First-principles data

Ag16In7GaAl8Se32 (I-4) was studied in HSEsol, where its computed E$_{gap}$ equals 1.56 eV.
SrPdGa$_3$ (Cmcm, #63) was studied in LDA, where its weighted surface energy of the Wulff shape equals 1.12 J m⁻², its percentage area of the main crystallographic form in the equilibrium habit equals 27 %, its Wulff shape flatness equals 1.006, its crystal elongation from the Wulff construction equals 1.01, its sphericity of the equilibrium crystal shape equals 0.95 and its ΔE$_f$ (5 nm particle) equals -0.496 eV per atom.
MnZr$_{27}$Te$_{26}$ (P$\bar{6}$m2, #187) (non-spin-polarized) was studied in r2SCAN, where its formation enthalpy equals -0.93 eV per atom.
Within r2SCAN, Ca$_2$Rh$_3$Zn(10$\bar{1}$1) (R$\bar{3}$m, #166) is found to have a WF of 2.69 eV.
B2 OsAl was studied in r2SCAN, where its V/N equals 13.5 Å³/atom.
La$_4$Au$_2$O (Cmce, #64) was studied in r2SCAN, where its shear modulus of elasticity equals 20 GPa and its Young's modulus E equals 55 GPa.
Within r2SCAN, LiAuS (Fddd, #70) is found to have a compression modulus of 43 GPa.
Within r2SCAN, Zn$_7$Ta$_8$MoO$_{28}$ (P1, #1) is found to have a total magnetic moment per atom of 0.00 μB per atom.